Calculated properties

MACE-MPA-0 (machine-learned potential) predicts that the barium indium oxide Ba3InO (No. 221) has a VRH shear modulus G of 18.65 GPa, a Hill Young's modulus E_H of 46.74 GPa, an elastic constant C11 of 53.19 GPa, an elastic constant C12 of 20.77 GPa, an elastic constant C44 of 20.48 GPa and a VRH Poisson's ratio of 0.253. r2SCAN meta-GGA predicts that Ru7Ni (Fm-3m) has a VRH shear modulus G of 184.0 GPa, a Hill Young's modulus E_H of 463.0 GPa, an elastic constant C11 of 502.4 GPa, an elastic constant C12 of 227.3 GPa, an elastic constant C44 of 223.6 GPa and a VRH Poisson's ratio of 0.258. vdW-DF-cx predicts that the tin sulfide SnS2 (No. 166) has a VRH shear modulus G of 23.84 GPa, a Hill Young's modulus E_H of 58.63 GPa, an elastic constant C11 of 123.2 GPa, an elastic constant C12 of 29.29 GPa and an elastic constant C13 of 14.35 GPa. MACE-MPA-0 (machine-learned potential) gives Zr2VAg intermetallic (No. 123) a VRH shear modulus G of 19.82 GPa, a Hill Young's modulus E_H of 55.36 GPa, an elastic constant C11 of 116.9 GPa, an elastic constant C12 of 65.34 GPa, an elastic constant C13 of 84.93 GPa and an elastic constant C33 of 100.3 GPa.